Within PBEsol, gallium on the scandium site (GaSc) (next to 3 As, 2 S and 1 Sb) in Sc<sub>6</sub>SbAs<sub>3</sub>S<sub>2</sub> (P-1) (1-in-18 replacement) is found to have a density of states within about 0.4 eV of the Fermi level of 0.328 states/eV per atom.
Ca2SnBi4 (I4/mmm) was studied in r2SCAN+D3(BJ)+SOC, where its density of states within about 0.4 eV of the Fermi level equals 0.468 states/eV per atom.
Within GAM, Hf substituting for Ta (15-fold site) in Ta3GaC (Cmcm) (1 in 18) is found to have a density of states within about 0.4 eV of the Fermi level of 0.382 states/eV per atom.
Within PBEsol+SOC, iridium on the cobalt site (IrCo) (site 3 of 3) in CoPd (P3m1) (16.7% Ir doping) is found to have a density of states within about 0.4 eV of the Fermi level of 1.182 states/eV per atom, a net spin moment of the cell of 11.4 μB, a largest spin moment on one atom of 1.977 μB and a largest orbital moment on one atom, in size of 0.116 μB.
Within r2SCAN, cadmium on the iridium site (CdIr) in A15 Mo<sub>3</sub>Ir (1-in-8 replacement) is found to have a density of states within about 0.4 eV of the Fermi level of 0.997 states/eV per atom.
Within optB88-vdW, Pt<sub>2</sub>Ge (P31m) is found to have a density of states within about 0.4 eV of the Fermi level of 0.222 states/eV per atom.
Within r2SCAN, tin on the aluminum site (SnAl) (next to 1 Al) in Ca<sub>5</sub>Al<sub>4</sub> (C2/m) (1-in-16 replacement) is found to have a density of states within about 0.4 eV of the Fermi level of 0.642 states/eV per atom.
Within PBEsol, CaYPd6 (P-6m2) is found to have a density of states within about 0.4 eV of the Fermi level of 0.782 states/eV per atom.
Ti<sub>4</sub>Cu<sub>3</sub>O<sub>12</sub> (Im-3) was studied in OFR2, where its density of states within about 0.4 eV of the Fermi level equals 0.298 states/eV per atom.
Within r2SCAN, scandium on the tin site (ScSn) in ζ′-Au<sub>5</sub>Sn (1-in-4 replacement) is found to have a density of states within about 0.4 eV of the Fermi level of 0.299 states/eV per atom.
Neutral carbon in an interstitial position (C<sub>i</sub>) in PdTe<sub>2</sub> (Pnma) (periodic cell with 24 atoms) was studied in SG4, where its density of states within about 0.4 eV of the Fermi level equals 0.445 states/eV per atom.
Within r2SCAN+D3(BJ), a neutral vacant zinc site (Va<sub>Zn</sub>) in V<sub>2</sub>ZnN (R-3m) (periodic cell with 28 atoms) is found to have a density of states within about 0.4 eV of the Fermi level of 0.616 states/eV per atom.
Within r2SCAN, a neutral vacant silver site (VAg) (next to 2 Ag, 6 In and 2 Sn) in Ag<sub>3</sub>In<sub>5</sub>Sn (Cm) (periodic cell with 27 atoms) is found to have a density of states within about 0.4 eV of the Fermi level of 0.389 states/eV per atom.
Within LDA, a neutral vacant selenium site (VSe) in CuIn<sub>2</sub>S<sub>2</sub>Se<sub>2</sub> (C2) (periodic cell with 35 atoms) is found to have a density of states within about 0.4 eV of the Fermi level of 0.536 states/eV per atom.
Y<sub>2</sub>Sc<sub>3</sub>SiTe<sub>5</sub> (C2/m) was studied in r2SCAN+SOC, where its density of states within about 0.4 eV of the Fermi level equals 0.297 states/eV per atom.
Zr<sub>3</sub>AuC (Cmcm) was studied in PBEsol, where its density of states within about 0.4 eV of the Fermi level equals 0.668 states/eV per atom.